Calculated properties

With PBEsol, we obtain for the (010) face of monoclinic MgCdS$_2$ (space group Cm) (film thickness 10.2 Å) an electron affinity χ of 3.9 eV.